DFT results

monoclinic GaCdAgTe3 (space group Cm) | hybrid DFT (HSE06) | calculated E_gap 0.70 eV